HSEsol run on ordered YSc0.5Al0.5N2 [C2/m], (010) surface, t_film = 4.9 Å finished: CBM depth below vacuum = 2.4 eV